First-principles data

r2SCAN gives LaRh6SiAs3 in P-6m2 an imaginary part of the interband dielectric function at 3 eV of 15 and an imaginary part of the interband dielectric function at 5 eV of 8.8.
r2SCAN predicts that SrRh6Sn3Sb in P-6m2 has a real part of the dielectric function at 633 nm of -1.4 and an imaginary part of the dielectric function at 633 nm of 19.
r2SCAN gives CrAlGe in Fdd2 a C11 of 209 GPa, a C12 of 51.8 GPa, a C13 of 25.2 GPa, a C22 of 219 GPa, a C23 of 15.8 GPa and a C33 of 171 GPa.
r2SCAN+rVV10 gives K2TlGeBr5 in Cmc21 an E_form of -1.3 eV per atom.
r2SCAN gives SrCa2Ga2Al2 in R-3m a dNN(Ga–Al) of 2.61 Å, a dNN(Ca–Ga) of 3.03 Å and a dNN(Sr–Al) of 3.48 Å.
r2SCAN predicts that Y5ScPd6 in Immm has an ωp of 5.70 eV, an rms electron group velocity at EF of 6.71 ×10⁵ m/s, a ρ0λ product of 10.6 ×10⁻¹⁶ Ω m², a lowest plasma frequency ωp of 5.34 eV, a largest principal value of ωp of 5.96 eV and a product of resistivity and electron mean free path along the most favourable axis of 9.69 ×10⁻¹⁶ Ω m².
r2SCAN+rVV10 gives Bi2In3S7 in Cmc21 a C44 of 19.8 GPa, a C55 of 10.7 GPa and a C66 of 18.2 GPa.
r2SCAN gives Ca3YAg4 in P4/mmm an imaginary part of the interband dielectric function at 0.5 eV of 44, an imaginary part of the interband dielectric function at 0.75 eV of 20, an imaginary part of the interband dielectric function at 1 eV of 9.8, an imaginary part of the interband dielectric function at 1.25 eV of 6.0, an imaginary part of the interband dielectric function at 1.5 eV of 5.3 and an imaginary part of the interband dielectric function at 2 eV of 7.6.
r2SCAN gives MgCoIn4 in I4/mcm an EFG tensor eigenvalue Vzz for Mg of -1.86 ×10²¹ V/m², an asymmetry parameter of the electric field gradient at Mg of 0.00, a magnitude of CQ(Mg) of 8.95 MHz, a max. NQR freq. (Mg) of 2.69 MHz, an EFG tensor eigenvalue Vzz for Co of 5.46 ×10²¹ V/m² and an asymmetry parameter of the electric field gradient at Co of 0.00.
r2SCAN predicts that C15 PrMg2 has a shortest Mg–Mg distance of 3.08 Å and a dNN(Pr–Mg) of 3.61 Å.
HSE06 gives Cs3Pu2Cl7 in I4/mmm a calculated smallest direct gap of 1.00 eV.
r2SCAN gives Ba5Si2Te in I4/mcm a C11 of 49.5 GPa, a C12 of 14.2 GPa, a C13 of 18.8 GPa, a C33 of 27.5 GPa, a C44 of 16.4 GPa and a C66 of 13.2 GPa.